Ni3 Pt1 Si4 (space group R3, no. 146) (biaxial ε∥ = -1.5%, (0001) plane) was studied in PBE, where its mean density of states in a window of roughly ±0.2 eV centred on EF equals 0.391 states/eV per atom, its strain energy equals 3.367 meV/atom and its average in-plane stress (tensile positive) equals -2.924 GPa. TiTaGeSi3 (space group C2) (-1.2% biaxial strain in the (100) plane) was studied in PBE, where its mean density of states in a window of roughly ±0.2 eV centred on EF equals 0.264 states/eV per atom, its strain energy equals 4.978 meV/atom and its average in-plane stress (tensile positive) equals -4.479 GPa. Within rSCAN, Ag2 Ni3 Sn2 (space group C2/m, no. 12) is found to have a mean density of states in a window of roughly ±0.2 eV centred on EF of 0.568 states/eV per atom. Ta2NbN3 (space group Cm) (-1.6% biaxial strain in the (001) plane) was studied in PBE (remark: doubtful), where its mean density of states in a window of roughly ±0.2 eV centred on EF equals 0.049 states/eV per atom. An isolated sheet of Se4 Sn1 Ta1 (uniaxial strain of -3% parallel to the shortest primitive vector) was studied in PBE, where its mean density of states in a window of roughly ±0.2 eV centred on EF equals 0.376 states/eV per atom, its strain energy equals 5.751 meV/atom and its uniaxial stress (tension positive) equals -1.500 N/m. H1 Mo1 Ti1 (space group Cm, no. 8) was studied in revPBE, where its mean density of states in a window of roughly ±0.2 eV centred on EF equals 0.764 states/eV per atom and its Fermi-surface average of vF equals 3.381 10⁵ m/s. Within PBEsol, Al (space group Fm-3m) (+2% uniaxial strain along [111]) is found to have a mean density of states in a window of roughly ±0.2 eV centred on EF of 0.394 states/eV per atom, a Fermi-surface average of vF of 15.04 10⁵ m/s, a strain energy of 1.364 meV/atom and a stress along the uniaxial loading direction (positive for tension) of 2.185 GPa. tantalum monocarbide (TaC) (space group P6_3/mmc, no. 194) was studied in SCAN, where its mean density of states in a window of roughly ±0.2 eV centred on EF equals 0.393 states/eV per atom.